Calculated properties

Q: What does DFT (PBEsol) give for Mg3Cd2HgS6 [P3m1]?
A: The volume per atom is 23.8 Å³/atom.

Q: What does optB86b-vdW give for Mg2Be4SeS5 [P1]?
A: The volume per atom is 17.4 Å³/atom.